Calculated properties

Q: What does PBEsol give for SnSi4 (I-4m2)?
A: The lowest zone-centre optic mode frequency (negative when imaginary) is 58.15 cm⁻¹.

Task: estimate the PBEsol result for Zn$_{2}$In$_{3}$AlO$_{8}$ (No. 166).
Answer: bulk modulus B 157 GPa